Computed values

tetragonal strontium iridium hydride Sr₂IrH₅ (I4mm, No. 107), +3.6% uniaxial strain along [001], other dimensions held; PBEsol+D3(BJ) (remark: without LO-TO splitting); highest optical phonon frequency at Γ: 1956 cm⁻¹
cubic rubidium strontium osmium oxide Rb₂SrOsO₆ (Fm-3m, No. 225); DFT-PBEsol (remark: without LO-TO splitting); highest optical phonon frequency at Γ: 836 cm⁻¹